DFT results

## copper (space group Fm-3m), brittle cleavage along a (111) sheet of Ag solutes occupying Cu lattice sites, Ag areal density 6.03 nm⁻², i.e. 1 per 3 in-plane primitive cells, uncharged cell, interlayer spacing 2.06 Å at the cut
RPBE on rescaled r2SCAN geometries results
remark: not checked against measurements
relaxed work of separation (both faces together): 1.80 J/m²